First-principles data

DFT-HSE06 run on (101̄1)-oriented GaMg₃ surface (space group R3̄m, No. 166), 10.4 Å thin film (remark: doubtful: the cells may differ in a second way, such as a distortion that only some of them made, so their differences needn't come from the stated change) finished: vacuum work function = 3.70 eV
r2SCAN+SOC run on Au₅Pd₄Sc (space group P1̄, No. 2) (remark: doubtful: it includes the strain energy of another functional's geometry) finished: ΔH_f = -0.42 eV atom⁻¹